{"formula": "Zn2Al", "sg": "P-3m1", "xc": "r²SCAN", "avg. Bader vol. (Zn) [Å3]": 15.5, "avg. Bader vol. (Al) [Å3]": 13.8}
{"formula": "Al1 Pt4 Si3 Y2", "sg": "P-4m2, tetragonal", "xc": "r²SCAN", "avg. Bader vol. (Y) [Å3]": 14.9, "avg. Bader vol. (Pt) [Å3]": 25.3, "avg. Bader vol. (Al) [Å3]": 6.0, "avg. Bader vol. (Si) [Å3]": 12.3}
{"formula": "Ca6Pt2O", "sg": "P21/c", "xc": "r²SCAN", "avg. Bader vol. (Ca) [Å3]": 16.8, "avg. Bader vol. (Pt) [Å3]": 55.0, "avg. Bader vol. (O) [Å3]": 16.9}
{"formula": "C15H21N2P", "sg": "P-1, triclinic", "xc": "r2SCAN+rVV10", "avg. Bader vol. (C) [Å3]": 11.6, "avg. Bader vol. (H) [Å3]": 6.4, "avg. Bader vol. (P) [Å3]": 5.2, "avg. Bader vol. (N) [Å3]": 16.1}
{"formula": "Cr4Pt15Cu", "sg": "P4/mmm", "xc": "r²SCAN", "avg. Bader vol. (Cr) [Å3]": 9.4, "avg. Bader vol. (Pt) [Å3]": 16.5, "avg. Bader vol. (Cu) [Å3]": 10.0}
{"formula": "I8 Na2 Sn3", "sg": "C2/m, monoclinic", "xc": "r2SCAN+rVV10", "avg. Bader vol. (Na) [Å3]": 10.2, "avg. Bader vol. (Sn) [Å3]": 25.3, "avg. Bader vol. (I) [Å3]": 51.8}
{"formula": "orthorhombic SnWO4", "xc": "r²SCAN", "avg. Bader vol. (Sn) [Å3]": 20.6, "avg. Bader vol. (W) [Å3]": 9.0, "avg. Bader vol. (O) [Å3]": 13.3}
{"formula": "Ni1 Pt1", "sg": "Pmc2_1, orthorhombic", "xc": "r²SCAN", "avg. Bader vol. (Ni) [Å3]": 10.2, "avg. Bader vol. (Pt) [Å3]": 16.2}
{"formula": "Al1 Ba1 Sn3", "sg": "Cmcm, orthorhombic", "xc": "r²SCAN", "avg. Bader vol. (Ba) [Å3]": 29.3, "avg. Bader vol. (Al) [Å3]": 15.8, "avg. Bader vol. (Sn) [Å3]": 34.6}
{"formula": "Co9 Cu3 O16", "sg": "C222, orthorhombic", "xc": "r2SCAN+U", "avg. Bader vol. (Cu) [Å3]": 10.4, "avg. Bader vol. (Co) [Å3]": 7.5, "avg. Bader vol. (O) [Å3]": 10.1}
{"formula": "Ba2 Pt1 Sb2", "sg": "C2/m, monoclinic", "xc": "r2SCAN+rVV10", "avg. Bader vol. (Ba) [Å3]": 28.9, "avg. Bader vol. (Pt) [Å3]": 30.6, "avg. Bader vol. (Sb) [Å3]": 39.0}
{"formula": "La1 N4 Sr2 W1", "sg": "Pmn2_1, orthorhombic", "xc": "r²SCAN", "avg. Bader vol. (Sr) [Å3]": 19.6, "avg. Bader vol. (La) [Å3]": 28.9, "avg. Bader vol. (W) [Å3]": 13.1, "avg. Bader vol. (N) [Å3]": 18.8}
{"formula": "Gd2 Li1 Ru1", "sg": "Fm-3m, cubic", "xc": "r²SCAN", "avg. Bader vol. (Li) [Å3]": 3.7, "avg. Bader vol. (Gd) [Å3]": 21.9, "avg. Bader vol. (Ru) [Å3]": 38.3}
{"formula": "Ge1 S2 Te1 Y4", "sg": "P2/m, monoclinic", "xc": "r²SCAN", "avg. Bader vol. (Y) [Å3]": 16.1, "avg. Bader vol. (Ge) [Å3]": 34.3, "avg. Bader vol. (Te) [Å3]": 37.7, "avg. Bader vol. (S) [Å3]": 29.2}
{"formula": "H2 K2 O5 Ru1", "sg": "P2_12_12_1, orthorhombic", "xc": "r²SCAN", "avg. Bader vol. (K) [Å3]": 19.4, "avg. Bader vol. (Ru) [Å3]": 11.3, "avg. Bader vol. (O) [Å3]": 17.0, "avg. Bader vol. (H) [Å3]": 2.0}
{"formula": "Pd13Se2", "sg": "P-1", "xc": "r²SCAN", "avg. Bader vol. (Pd) [Å3]": 15.5, "avg. Bader vol. (Se) [Å3]": 15.5}